{"formula": "Cu2CdGeSSe3", "sg": "#8", "xc": "PET-MAD-S 1.6 (machine-learned potential)", "bulk modulus B_0 [GPa]": 61}
{"formula": "Ba2AgAuAs2", "sg": "#187", "xc": "r²SCAN", "density of states within about 0.2 eV of the Fermi energy [states/eV per atom]": 0.022}
{"formula": "AuAl", "sg": "#198", "xc": "optB88-vdW", "density of states within about 0.2 eV of the Fermi energy [states/eV per atom]": 0.194}
{"formula": "fluorite CeO2", "case": "+2.4% uniaxial strain along [110], other dimensions held", "xc": "r²SCAN", "avg. NN distance r_NN [Å]": 2.354, "shortest Ce–X distance (X in the first shell) [Å]": 2.354, "maximum distance from Ce to its first-shell neighbors [Å]": 2.390}
{"formula": "Pb3Zn2SeTe4", "sg": "#160", "xc": "HSE", "calculated energy gap [eV]": 0.00}
{"formula": "AgCu2PSe4", "sg": "#121", "xc": "r²SCAN", "mean atomic volume [Å^3/atom]": 21.8}
{"formula": "rock-salt GaN", "sg": "#225", "xc": "r²SCAN", "κ_l,avg (300 K) [W/(m K)]": 11.68, "average lattice thermal conductivity of the isotopically pure crystal at 300 K [W/(m K)]": 11.74, "measured": "GaN (phase not stated): thermal conductivity = 2.3 W/(cm K), or 230 W/(m K) (single crystal, approximate value, dislocation density below mid 10^6)"}
{"formula": "Y2AsBi", "sg": "P4/nmm", "xc": "rMS-RPBEl", "formation energy per atom [eV per atom]": -0.86}
{"formula": "Al2SiTe", "sg": "#122", "xc": "GGA-PBEsol", "lowest q = 0 optical phonon frequency ν_opt (minus sign if imaginary) [cm⁻¹]": 69.33}
{"formula": "SiO2", "sg": "#20", "case": "+2.4% shear strain between [100] and [010]", "xc": "GGA-PBEsol", "lowest q = 0 optical phonon frequency ν_opt (minus sign if imaginary) [cm⁻¹]": 41.74, "mean electronic dielectric constant ε_∞": 2.229, "n_∞ (orientational average)": 1.493, "measured": "unstrained SiO2 (phase not stated): electronic permittivity = 2.3 (from n squared), refractive index = 1.55 (mean index)"}
{"formula": "AuCN", "sg": "P6mm", "xc": "HSE06+D3", "mean atomic volume [Å^3/atom]": 18.4}
{"formula": "CdHg4Se3Te2", "sg": "#44", "xc": "optB88-vdW", "mean atomic volume [Å^3/atom]": 31.7}
{"formula": "BiSbSe3", "sg": "#31", "xc": "BEEF-vdW", "electron effective mass m* [mₑ]": 0.28}
{"formula": "CsY2TlSe4", "sg": "P-6m2", "xc": "M06-SX", "calculated minimum direct band gap [eV]": 3.029}
{"formula": "LiRuBr4", "sg": "#82", "xc": "SCAN+rVV10", "mean atomic volume [Å^3/atom]": 29.9}
{"formula": "ordered Si0.5Ge0.5", "sg": "#186", "case": "-0.5% biaxial strain in the (10-10) plane", "xc": "r²SCAN", "energy difference ΔE with respect to the unstrained lattice [meV/atom]": 0.672, "direction-averaged in-plane stress σ_ip (positive for tension) [GPa]": -1.021}
{"formula": "BaGa2B2O7", "sg": "#155", "xc": "r²SCAN", "remark": "doubtful", "reciprocal of the direction-averaged inverse hole effective mass [mₑ]": 8.683}
{"formula": "SrCaF2Br2", "sg": "#2", "xc": "r²SCAN", "formation energy per atom [eV per atom]": -3.34}
{"formula": "C54 TiGe2", "sg": "Fddd", "xc": "r²SCAN", "maximum distance from Ge to its first-shell neighbors [Å]": 2.913}
{"formula": "MgHfZrPd", "sg": "#99", "xc": "GGA-PBEsol", "direction-averaged resistivity scaling figure of merit (ρ_0λ) [10⁻¹⁶ Ω m²]": 13.59, "product of resistivity and electron mean free path in the ab plane [10⁻¹⁶ Ω m²]": 12.69, "c-axis resistivity–mean free path product [10⁻¹⁶ Ω m²]": 15.87, "VRH Poisson's ratio": 0.292, "polycrystalline P-wave velocity [km s⁻¹]": 4.245, "polycrystalline transverse sound velocity [km s⁻¹]": 2.301}
{"formula": "Sr2Y2LiAgSe6", "sg": "#38", "xc": "r²SCAN", "calculated energy gap [eV]": 1.88}
{"formula": "V7Ir", "sg": "#139", "xc": "PET-OMat-S (machine-learned potential)", "bulk modulus B_0 [GPa]": 203}
{"formula": "Sc2HfN2", "sg": "#166", "xc": "HSE", "calculated energy gap [eV]": 0.00}
{"formula": "CuAgB2S4", "sg": "#82", "case": "-1.2% biaxial strain in the (100) plane", "xc": "HSE", "calculated minimum direct band gap [eV]": 2.998, "energy difference ΔE with respect to the unstrained lattice [meV/atom]": 2.111, "direction-averaged in-plane stress σ_ip (positive for tension) [GPa]": -1.865}